Calculated properties

The (10-11) surface of ErScNi (space group P-62m) (no spin) was studied in r²SCAN, where its surface energy equals 1.34 J/m². Within r²SCAN, Os4ZnAl6Si (space group P4mm) is found to have a magnetic moment of 0.00 μB per atom.